1. Pd-Cu-Sn compound Pd2CuSn (Fmmm): LAK calculated band gap Eg 0.00 eV
2. F1 Rb3 Te1 (Pm-3m), +2% (001) biaxial strain: r2SCAN meta-GGA calculated band gap Eg 2.60 eV
3. LiIrO2 (P-3m1): HSE06 hybrid DFT calculated band gap Eg 3.41 eV
4. indium tin antimonide InSnSb (P3m1): r²SCAN-L calculated band gap Eg 0.00 eV
5. ZrS3 (P21/m), -3.6% biaxial strain in the (001) plane, other dimensions held: DFT-LDA calculated band gap Eg 0.45 eV [expt.: unstrained ZrS3 (ZrSe3 type, P21/m): optical gap = 2.2 eV (optical absorption)]
6. magnesium mercury zinc selenide Mg3Hg2ZnSe6 (P3m1): DSH calculated band gap Eg 1.51 eV
7. vanadium diselenide (P6_3mc): rVV10+SOC calculated band gap Eg 0.00 eV
8. W-Pd compound WPd3 (I4/mmm), 10 GPa: LDA (VWN) calculated band gap Eg 0.00 eV